| formula | symmetry | system | method | remark | result |
|---|---|---|---|---|---|
| hydroxyl-terminated α-Al$_{2}$O$_{3}$(0001) at a bridging OH coverage of 15.3 nm⁻² | - | C atom (in a molecule with no bond to the surface; bonded to 3 H and N; one of 6 alike) of intact adsorbed ZrCp(NMe2)3, θ = 0.73 nm⁻² | r2SCAN ΔSCF on r2SCAN+rVV10 geometries | its lab check passed, but had no case like this | BE(C 1s) relative to E$_{vac}$ of the surface prior to adsorption (single-line experimental calibration) 289.59 eV |
| Sc–O bond cleavage in Sc(OH)$_{2}$(H$_{2}$O)-OSc(OH)$_{2}$(H$_{2}$O) (a cluster model of Sc$_{2}$O$_{3}$) by H$_{3}$PO$_{4}$ in aqueous solution | - | microsolvated by 3 extra waters, 1 mol/L etchant, metal binds the entering ligand first | ωB97M-V/SMD//B3LYP-D4 | this method missed its lab check; a structure keeps a stray imaginary mode; includes the metal's uptake of water; the metal may hold too few waters; forms with a further bridge, which can be much lower, were left out | relative electronic energy of the pre-reactive complex (separated reactants set to zero) -217.2 kJ mol⁻¹ |
| V_O plus 2 N replacing 2 neighboring O, near the a-SiO$_{2}$/a-InGaZnO$_{4}$ heterointerface | - | 6.4 Å into the a-InGaZnO$_{4}$ from interface 1 | r2SCAN meta-GGA | one site in one model; a metastable level in HSE06; the glass itself may hold the carrier; a nearby site is lower; a lower state of another sort isn't counted; includes a wider rearrangement of the stack; an unsure charge correction; the same calculation in HSE06 missed its lab check | thermodynamic charge-state transition energy (+4/+3) measured from the valence band top of amorphous InGaZnO$_{4}$ 0.12 eV |
| ZrB$_{2}$ | P6/mmm | Be solute, chemical potentials bounded by the elemental phases or spontaneous vacancy formation, competing compounds not considered | PBEsol on r2SCAN geometries | the same calculation in r2SCAN missed its lab check; may not be converged with the cell's size; this route is in doubt | equilibrium E$_{a}$ for Zr-vacancy-assisted diffusion from the ground-state site, Zr-rich 15.39 eV; equilibrium activation energy for diffusion by the Zr vacancy mechanism, relative to its most stable site (B-rich limit) 7.28 eV |
| *MoO$_{2}$F$_{2}$ → *MoO$_{2}$F + *F on Mo(110) predosed with aluminum to 14.3 atoms nm⁻² | - | A = 1.12 nm² | r2SCAN+rVV10//rev-vdW-DF2 | the same calculation in rev-vdW-DF2 missed its lab check on clean surfaces' barriers; an adsorbed state may be short-lived; it may split as it lands | forward barrier E$_{a}$,fwd, referenced to the adsorbed reactant 0.04 eV |
| perovskite SrTiO3 with 4 Ba for Sr in 8 formula units | - | one quasi-random cell, (110) film clamped to the lattice of SrRuO3, space group Ama2 | r2SCAN+rVV10 | not checked against measurements; functionals give different space groups; for one orientation of the dopants | average bond length at the Sr sites 2.752 Å; shortest Sr bond length 2.687 Å; effective coordination number of Sr 11.8; largest deviation of Sr from its ideal lattice site 0.10 Å; average bond length at the Ba sites 2.801 Å; shortest Ba bond length 2.747 Å |
| α-cristobalite SiO2(101) with 4.9 single silanols per nm² | - | band of the O-H stretch of OH bonded to Hf (mixed with the O-H stretch of OH bonded to Hf and In; one mode per cell) at the reacting site after the step Hf-O-H* + InMe3 → Hf-O-InMe2* + CH4 (earlier: HfCl4 binds at O-H and loses Cl as HCl, then H2O replaces the grafted group's Cl with OH, releasing HCl (three times)), 1.6 nm² cell | DFT (PBEsol) | not checked against measurements; noisy force constants; the product may have lower forms; rough, from few k-points | IR intensity per cell summed over both in-plane directions 130 km/mol |
| amorphous In-Ga-O with In:Ga = 2:1 | - | In atom (with a share of the trapped electrons; neighbours O at 2.10, 2.13, 2.17 and 2.24 Å; nearest metal In at 2.99 Å; 2.02 Å from the defect) at an O vacancy (charge 0; the missing O was bonded to 3 In; nearest metals In at 1.7 Å, In at 2.0 Å, In at 2.2 Å, In at 3.2 Å and In at 3.3 Å) | HSE06 on r2SCAN geometries | such values missed their lab check, which had only other elements; a learned potential made the glass; the sign means little, as η is near 1 | ¹¹⁵In nuclear quadrupole coupling constant (C_Q) -118 MHz; EFG tensor asymmetry 0.76 |